SiC (Ama2, orthorhombic) was studied in DFT (r2SCAN), where its mean density of states in a window of roughly ±0.2 eV centred on EF equals 0.180 states/eV per atom.
The (001) surface of InGaBi2 (P42/nmc) (4.9 Å film) was studied in DFT (PBE) (remark: doubtful), where its mean density of states in a window of roughly ±0.2 eV centred on EF equals 0.347 states/eV per atom.
Ni2LaP2 (I4/mmm, tetragonal) was studied in DFT (PBEsol), where its mean density of states in a window of roughly ±0.2 eV centred on EF equals 0.369 states/eV per atom.
Within DFT (PBE), NbTa2C3(001) (Immm, orthorhombic) (9.4-Å-thick slab) is found to have a mean density of states in a window of roughly ±0.2 eV centred on EF of 0.393 states/eV per atom.